Calculations on H₂O on fluorinated monoclinic ZrO₂(1̄11) with 18.0 F/nm² (molecularly adsorbed at 0.75 per nm²) with r2SCAN+rVV10 (remark: the surface is metastable, as it has a lower form; a bond of the surface opens) yield a d_min(O_ads-Zr_surf) of 2.31 Å, an O-H(ads)···F hydrogen bond length (shortest, H···F) of 1.70 Å and a largest O-H bond length change upon adsorption of 0.018 Å.